single Co adatom on the Cu_0.75Sn_0.25 top layer of Cu(111)
functional: r2SCAN+rVV10
remark: the added element's arrangement is assumed
closest Cu separation at the diffusion saddle point (lowest-barrier hop): 2.24 Å
adatom height at the transition state of the easiest hop, relative to the clean surface's outermost atom: 1.29 Å
Bader charge at the transition state for the most favourable hop: 0.24 e
magnitude of the Hirshfeld atomic spin population N↑ − N↓ of the adatom at the easiest hop's saddle point: 2.05 Bohr magnetons